| Formula | Space group | Case | Method | Remark | Result |
|---|---|---|---|---|---|
| Al₃PAs₂ | P3m1 | under biaxial strain of +0.8% in the (0001) plane | PBEsol on HSE06 bands + spin-orbit coupling | - | directionally averaged electron mobility at 300 K 460.6 cm² V⁻¹ s⁻¹; average electron mobility in the strained plane at 300 K 483.2 cm² V⁻¹ s⁻¹; out-of-plane component of the electron mobility μn under in-plane strain (300 K) 415.2 cm² V⁻¹ s⁻¹; one-third of the trace of the hole mobility tensor at 300 K 169.8 cm² V⁻¹ s⁻¹; μp (∥ strained plane, avg., 300 K) 197.2 cm² V⁻¹ s⁻¹; p-type carrier mobility at 300 K, perpendicular to the plane of applied strain 115.1 cm² V⁻¹ s⁻¹ |
| SrYGa₄ | F4̄3m | - | SevenNet-l3i5 (machine-learned potential) | - | V/N 21.8 Å³/atom |
| MgCdMo2N4 | P-3m1 | - | HSE06 | doubtful | calculated bandgap 0.42 eV |
| Mg₃SSe₂ | Immm | under biaxial strain of -1% in the (001) plane | PBEsol | - | energy difference ΔE with respect to the unstrained lattice 1.869 meV/atom; average in-plane normal stress (+ tensile, − compressive) -1.538 GPa |
| Fe2AlGa3O8 | R-3m | - | r2SCAN | not the ground state | magnetic moment 0.57 μB/atom |
| YScAu₂Ge₂ | P3m1 | - | AM05 | - | V/N 19.2 Å³/atom |
| PbLa₂SnO₆ | R3 | - | LDA | - | bulk modulus 98 GPa |
| LiCuInAlTe₄ | I4̄ | uniaxial strain ∥ [110]: +2% | HSEsol | - | calculated bandgap 2.00 eV |
| YCo₂P₂ | I4/mmm | under biaxial strain of -2.4% in the (100) plane | HSE06 | - | magnetic moment 0.35 μB/atom |
| Mn₂CoGa | F4̄3m | under biaxial strain of +1.6% in the (111) plane | SevenNet-l3i5 (machine-learned potential) | - | V/N 12.7 Å³/atom |
| Ti₂AlSn | I4̄m2 | - | PBEsol | - | V/N 17.3 Å³/atom |
| ordered KTe₀.₅Se₁.₅ | Cc | - | r2SCAN | doubtful: it relaxed to a cell whose proportions differ from the given one's by over 8% | average electron effective mass 1.09 m₀ |
| Ca₃MnCuO₅ | Imm2 | - | PBEsol | - | average DOS within approximately ±0.4 eV of the Fermi level 0.183 states/eV per atom; near-EF spin polarization -19.80 %; polycrystalline shear modulus in the Voigt-Reuss-Hill approximation 68.27 GPa; Young's modulus (Voigt–Reuss–Hill average) 172.3 GPa; highest Γ-point phonon frequency of the simulation cell 661.4 cm^-1; maximum local spin moment 2.769 μB |
| BaRaSe₂ | P4/mmm | superlattice with a 1 + 1 repeat | GAM | - | formation energy from the elements -1.70 eV per atom |
| ε-TaN | P6̄2m | pressure: 2 GPa | r2SCAN+SOC | - | average DOS within approximately ±0.2 eV of the Fermi level 0.087 states/eV per atom |
| Sr3SSe2 | P-3m1 | at 1 GPa | M05 | - | calculated bandgap 4.29 eV |